First-principles data

At the r2SCAN level, a neutral Ge-on-Tl antisite in Tl2Cu2GeTe4 (Fmm2) (36-atom cell, from the pure elements) shows a defect formation enthalpy ΔHf of 1.6 eV.

According to rev-vdW-DF2, CaTeMoO6 (P-421m) has a median optical transition energy of 6.523 eV.